Computed values

HSE06 run on cubic Zr3N4, rhodium dopant on a zirconium site, 16.7% Rh (remark: doubtful) finished: computed widest gap near the Fermi level = 0.678 eV; vs observed: undoped Zr3N4 (cubic Th3P4 type, I-43d): band gap 1.6 eV (direct; spectroscopy combined with theory, soft X-ray spectroscopy)
HISS+SOC run on Ge1 La1 O5 Sc1 [C2/c] finished: computed widest gap near the Fermi level = 6.795 eV, computed gap between filled and empty levels = 6.795 eV